Simulation summary

According to PET-OMat-S (machine-learned potential), LaScCo4Ni2C2 in I4/mmm, #139 has a volume per atom of 12.1 Å3/atom.